Calculated properties

1. NbVRu2 (space group P4/mmm): DFT (PBEsol) Debye temperature from elastic constants 403.7 K
2. FrAgSnCl₄F₂ (space group C2, No. 5): r2SCAN meta-GGA Debye temperature from elastic constants 109.2 K